* BiPd2Sc2Sb (Pm, #6): r2SCAN shifted to the HSE06 gap+SOC refractive index nearly perpendicular to (100) at a wavelength of 589 nm 4.40, RI at 589 nm (along b) 4.43, refractive index at 589 nm at 5° to the c axis 4.47
* ScY3O6 (R-3, #148): r2SCAN shifted to the HSE06 gap n(E ⊥ c) at 589 nm 1.94, nc(589 nm) 1.93
* Fe2NbV3(PO4)6 (P1): r2SCAN+U shifted to the HSE06 gap refractive index at 589 nm at 59° to the c axis 1.82, refractive index for 589 nm light polarised at an angle of 54° to the b-axis 1.84, refractive index at 589 nm in a direction 27° from the a axis 1.93
* BaZrNb2O8 (P-3m1): r2SCAN shifted to the HSE06 gap n(E ⊥ c) at 589 nm 1.86, nc(589 nm) 1.93
* HgNaFrF6 (P312, #149): r2SCAN shifted to the HSE06 gap n(E ⊥ c) at 589 nm 1.77, nc(589 nm) 1.78
* MgSr2SbAs (Cmc21, #36): r2SCAN+rVV10 shifted to the HSE06 gap refractive index along the a axis at 589 nm 3.43, RI at 589 nm (along b) 3.46, nc(589 nm) 3.51
* RbKRe2O8 (C2/m): r2SCAN shifted to the HSE06 gap refractive index at 589 nm at 33° to the c axis 1.80, RI at 589 nm (along b) 1.81, refractive index at 589 nm in a direction 11° from the a axis 1.83
* C18H14N2 (Pc, #7): r2SCAN+rVV10 shifted to the HSE06 gap refractive index at 589 nm in a direction 50° from the a axis 1.76, refractive index at 589 nm at 30° to the c axis 1.99, RI at 589 nm (along b) 2.01
* (C2H6OS)(CH2Cl2) (P-1, #2): r2SCAN+rVV10 shifted to the HSE06 gap refractive index for 589 nm light polarised at an angle of 42° to the b-axis 1.58, refractive index at 589 nm at 34° to the c axis 1.67, refractive index at 589 nm in a direction 14° from the a axis 1.71
* InLiRb2P2 (Ibam, #72): r2SCAN+rVV10 shifted to the HSE06 gap refractive index along the a axis at 589 nm 2.96, RI at 589 nm (along b) 2.80, nc(589 nm) 3.06
* TcLiNaO4 (Cmcm, #63): r2SCAN shifted to the HSE06 gap refractive index along the a axis at 589 nm 1.87, RI at 589 nm (along b) 2.00, nc(589 nm) 2.00
* K2BiF5 (Pnma): r2SCAN shifted to the HSE06 gap refractive index along the a axis at 589 nm 1.57, RI at 589 nm (along b) 1.58, nc(589 nm) 1.59